DFT results

Task: estimate the harmonic transition-state theory on rev-vdW-DF2 result for the reaction MoH2Cp2* + H* → MoH2(Cp)* + CpH* on Mo/N-terminated β-Mo2N(001) (remark: this method missed its lab check on barriers; an adsorbate's ring lies on the surface, and has nearly left its metal; the saddle is only one stage's, and another may be higher; DFT didn't follow the whole path).
Answer: log10 of the forward reaction rate per site in s⁻¹ at unit coverages and 200 °C -3.2, log10 of the forward reaction rate per site in s⁻¹ at unit coverages and 300 °C -0.3 and log10 of the forward reaction rate per site in s⁻¹ at unit coverages and 400 °C 1.7

Q: What does harmonic transition-state theory on rev-vdW-DF2 give for the reaction Hf(NH2)CpCl* → HfCpCl* + NH2* on Hf/N-terminated HfN(100) (remark: this method missed its lab check on barriers)?
A: The log10(kf/s⁻¹) at 200 °C is 2.2, the log10(kf/s⁻¹) at 300 °C is 4.0, the log10(kf/s⁻¹) at 400 °C is 5.3 and the log₁₀(k_−1/s⁻¹), reverse step, per site with θ = 1 for each reacting adsorbate, T = 300 °C is 9.6.

Task: estimate the harmonic transition-state theory on rev-vdW-DF2 result for the reaction Al(acac)(CH3)* → Al(CH3)* + acac* on Al-terminated NiAl(100) (acac: acetylacetonate) (remark: this method missed its lab check on barriers).
Answer: log10(kf/s⁻¹) at 200 °C 3.3, log10(kf/s⁻¹) at 300 °C 5.2, log10(kf/s⁻¹) at 400 °C 6.5 and log₁₀(k_−1/s⁻¹), reverse step, per site with θ = 1 for each reacting adsorbate, T = 300 °C 5.1

Task: estimate the harmonic transition-state theory on r²SCAN+rVV10//rev-vdW-DF2 result for the adsorbed-state dissociation Ru(CH₃C(CH)C(CH₂)CH₃)* → Ru* + CH₃C(CH)C(CH₂)CH₃* on RuAl(110) terminated by both Al and Ru (remark: the same calculation in rev-vdW-DF2 missed its lab check on barriers; the slab's lower magnetic state isn't used).
Answer: log10(kf/s⁻¹) at 200 °C 5.7, log10(kf/s⁻¹) at 300 °C 7.0, log10(kf/s⁻¹) at 400 °C 7.9 and log₁₀(k_−1/s⁻¹), reverse step, per site with θ = 1 for each reacting adsorbate, T = 300 °C 8.3

Task: estimate the harmonic transition-state theory on optB88-vdW//rev-vdW-DF2 result for the reaction CH3OH* → CH3* + OH* on Ru(0001) precovered with 1.3 dmpd per nm² (1.59 nm² cell, dmpd: 2,4-dimethylpentadienyl) (remark: the same calculation in rev-vdW-DF2 missed its lab check on clean surfaces' barriers; a structure isn't fully relaxed).
Answer: log10(kf/s⁻¹) at 200 °C 0.7, log10(kf/s⁻¹) at 300 °C 3.1, log10(kf/s⁻¹) at 400 °C 4.9, log₁₀(k_−1/s⁻¹), reverse step, per site with θ = 1 for each reacting adsorbate, T = 300 °C -4.1 and log10 of the reactive uptake coefficient at 300 °C, excluding site blocking by the layer -7.7

Task: estimate the harmonic transition-state theory on rev-vdW-DF2 result for the reaction (CH3)2NNH2* → N(CH3)2* + NH2* on Rh(111) precovered with 9.9 F per nm² (1.01 nm² cell) (remark: this method missed its lab check on clean surfaces' barriers; the barrier may be too high, as the path starts above the reactants' lowest state; may be too fast, as any rise to the separated fragments isn't counted).
Answer: log10(kf/s⁻¹) at 200 °C -1.3, log10(kf/s⁻¹) at 300 °C 1.0 and log10(kf/s⁻¹) at 400 °C 2.7

Q: What does harmonic transition-state theory on RPBE//rev-vdW-DF2 give for the reaction SiF2I* → SiFI* + F* on Mo/Si-terminated tetragonal MoSi2(110)?
A: The log10(kf/s⁻¹) at 200 °C is 1.8, the log10(kf/s⁻¹) at 300 °C is 3.6, the log10(kf/s⁻¹) at 400 °C is 5.0 and the log₁₀(k_−1/s⁻¹), reverse step, per site with θ = 1 for each reacting adsorbate, T = 300 °C is 11.4.

Q: What does harmonic transition-state theory on r²SCAN+rVV10//rev-vdW-DF2 give for the reaction AlH3(N(CH3)3)* → AlH2(N(CH3)3)* + H* on Al-terminated θ-CuAl2(001) precovered with 1.1 hfac per nm² (1.83 nm² cell, hfac: hexafluoroacetylacetonate) (remark: the same calculation in rev-vdW-DF2 missed its lab check on clean surfaces' barriers; may be too fast, as any rise to the separated fragments isn't counted)?
A: The log10(kf/s⁻¹) at 200 °C is 10.3, the log10(kf/s⁻¹) at 300 °C is 10.8, the log10(kf/s⁻¹) at 400 °C is 11.2 and the log10 of the reactive uptake coefficient at 300 °C, excluding site blocking by the layer is 0.0.